## c-Si, Ru in an interstitial position
r²SCAN results
remark: may be far off, from a poor partition
Q_Bader(Ru), q = +1: -0.39 e
Q_Bader(Ru), q = 0: -0.42 e
Q_Bader(Ru), q = -1: -0.52 e

## gaseous ScI, name: scandium monoiodide
ωB97M-V//ωB97X-D3(BJ) results
remark: not checked against measurements; a ground state's spin is unsure; probably a little low, as the bonds to iodine come out too short
electron affinity at the fixed neutral geometry: 1.23 eV

## a-Al2O3 with a surface OH coverage of 7.2 per nm², trimethylgallium adsorbed on a full inhibitor layer of aniline (bound by aniline + OH* → C6H6N* + H2O; 4.5 per nm²), less one molecule per cell,, A = 1.11 nm² per cell
transition-state theory on optB88-vdW//r2SCAN+rVV10 results
remark: not checked against measurements; one patch of a glass that a learned potential made; the slab has a lower form; with estimated vibrations
Arrhenius parameter E_a of molecular desorption at 250 °C: 0.91 eV
log10 k_des (k_des in s⁻¹) for desorption of the intact molecule at 150 °C: 5.3
log10 k_des (k_des in s⁻¹) for desorption of the intact molecule at 250 °C: 7.4
log10 k_des (k_des in s⁻¹) for desorption of the intact molecule at 350 °C: 8.7

## a single Ru adatom on Cu(111) with Mo in a quarter of its top layer
GGA-PBEsol results
remark: the same calculation in r2SCAN+rVV10 missed its lab check on metal adatoms; the adatom is metastable, as it's lower once it enters or rearranges the surface; the added element's arrangement is assumed
E_ad, free-atom reference (negative for exothermic adsorption): -6.076 eV

## a-HfO2 with a surface OH coverage of 6.7 per nm², reaction O-[C4H12NSi]* + HfCl4 → O-HfCl3* + [C4H12NSi]Cl at a full inhibitor layer of bis(dimethylamino)dimethylsilane (bound by SiMe2(NMe2)2 + H* → SiC4H12N* + C2H7N; 1.7 per nm²), 1.19 nm² supercell, gas pressure 10 Pa
transition-state theory on optB88-vdW//r2SCAN+rVV10 results
remark: not checked against measurements; an unconfirmed saddle; one patch of a glass that a learned potential made; with estimated vibrations
log10 of net reaction events per site per second at 150 °C, disregarding competing reactions: -22.1
log10 of net reaction events per site per second at 250 °C, disregarding competing reactions: -15.3
log10 of net reaction events per site per second at 350 °C, disregarding competing reactions: -10.8

## Si2N2O in the amorphous state, reaction Si-N + NH3 → Si-NH2 + H-N of one molecule with one Si-N bond, for one representative 1.72 Å Si–N bond, attacked Si coordinated by 4 N, leaving N by 3 Si, at 118° and 128° to the breaking bond
transition-state theory on r2SCAN+rVV10 results
remark: not checked against measurements; a learned potential made the glass; the attacked bond doesn't fully break; no tunnelling or back reaction
log10 of the frequency factor in s⁻¹ at 25 °C, zero-point term included: 15.4
intrinsic rate constant at 400 °C with the molecule in place at the bond (log10 of the value in s⁻¹): -0.7
base-10 logarithm of the per-bond reaction rate in s⁻¹ under equilibrium with the gas phase (p = 1 bar, T = 400 °C): -15.7
log10 of the frequency factor in s⁻¹ at 400 °C, zero-point term included: 14.1
intrinsic rate constant at 900 °C with the molecule in place at the bond (log10 of the value in s⁻¹): 5.2
base-10 logarithm of the per-bond reaction rate in s⁻¹ under equilibrium with the gas phase (p = 1 bar, T = 900 °C): -6.9

## GaInO4Zn [P2/m], vacancy–Al complex (v_O–Al_Zn), with an ordered cation distribution, O site with local environment 2 Ga + 2 Zn, mean neighbour distance 2.03 Å, net spin moment 1 μB when the charge is +2 and 0 μB when it is +1, in a metastable geometry when it is +2
HISS results
remark: one charge is never the lowest (negative U); the pair isn't bound at some charges; such values missed their lab check
E_em^vert (e⁻ capture, initial q = +2): 0.45 eV
vertical photoionization energy for electron emission from charge state +1: 3.24 eV
vertical emission energy for radiative capture of a hole by the defect in charge state +1: 0.80 eV
vertical photoionization energy for hole emission from charge state +2: 3.59 eV

## AlN in the amorphous state, one H2 molecule, at the migration bottleneck of one glass model, inside a ring with 3 Al and 3 N members, centred 1.63 Å from the nearest atom before gas insertion, tightest contact 1.67 Å from guest H to host N
rev-vdW-DF2 on r2SCAN+rVV10 geometries results
remark: not checked against measurements; a learned potential made the glass; for the intact gas, which may also react with the glass
permeation activation energy E_P (maximum along the most favorable pathway through the glass, measured from the free gas): 4.85 eV
migration barrier from the lowest-energy site to the highest saddle point on the most favorable path through the glass: 4.24 eV

## SiF4 adsorbed on Si-terminated tetragonal MoSi2(112) precovered with 7.3 Si per nm², 1.24 nm² cell
rev-vdW-DF2 results
remark: the search may have missed a lower arrangement of the layer
largest F-Si bond length inside the adsorbate: 1.58 Å

## cristobalite-like GeSe2 [I-42d], Mo dopant on a Ge site
r2SCAN+rVV10 with HSE06 band edges results
zero-phonon transition energy for electron capture by the q = +1 defect: 1.47 eV
Franck-Condon shift d_FC for capture of an electron by a center of charge +1: 0.24 eV
average vibrational quantum for electron capture by a centre of charge +1: 23 meV
lower bound on the Huang–Rhys factor S for electron capture in charge state +1: 10.2
classical nonradiative multiphonon (NMP) barrier for electron capture in charge state +1: 1.57 eV
free-to-bound emission linewidth at 300 K (electron capture in charge state +1): 0.27 eV

## SiH4 adsorbed on Ru(0001)-(2×2)-O with 0.25 ML O in hcp hollows, coverage 0.99 per nm², reacted: split into SiH2 (on Ru) and 2 × H (on Ru), 2 Si-H bonds opened
r2SCAN+rVV10 results
remark: not checked against measurements
adsorption energy of the reacted state relative to the gas-phase molecule (negative if exothermic): -2.55 eV

## O2* cracking to 2 atomic O* on a CoSi(100) slab with an Co/Si mixed termination
RPBE//rev-vdW-DF2 results
remark: it probably has a faster way to split
barrier height from the adsorbed reactant to the transition state: 0.08 eV
E_TS − E(gas-phase reactant): -1.60 eV

## α-cristobalite SiO2(101) surface with 4.9 single silanol groups per nm², band of the O-H stretch of OH bonded to Si (one mode per cell) at the reacting site after the step O-HfCl3* + N2H4 → O-HfCl2(NHNH2)* + HCl (earlier: HfCl4 binds at O-H and loses Cl as HCl), in-plane cell area of 1.6 nm²
GGA-PBEsol results
remark: not checked against measurements; the product may have lower forms
IR intensity per cell from the dynamic dipole normal to the surface: 1.7 km/mol

## clean Rh(111), O atom (bonded to C and Si, and to Rh of the surface) of intact adsorbed SiMe3(OMe), adsorbed at a surface density of 1.01 × 10¹⁴ per cm²
r2SCAN on r2SCAN+rVV10 geometries results
Bader effective charge of oxygen in the ground state: -1.34 e
O Bader charge (core-hole state, incl. hole charge): -0.81 e
Bader electrons gained by the adsorbate upon core-hole creation (overestimates the charge transfer): 0.35

## P2_ad → 2 P_ad step on the Si-terminated IrSi(011) slab (bulk cell with b < a < c)
optB88-vdW//rev-vdW-DF2 results
remark: not checked against measurements
reaction energy at infinite separation of the adsorbed species: 0.74 eV

## β-phase Si3N4(0001) with 6.0 nm⁻² NH2 and 6.0 nm⁻² NH, with 4.0 nm⁻² NH2 exchanged for Br, surface area of 1.50 nm² per cell
HSE06//r2SCAN+rVV10 results
E_VBM − E_vac for the upper half of the slab: -6.51 eV
conduction band minimum of the slab's upper half relative to vacuum: -0.98 eV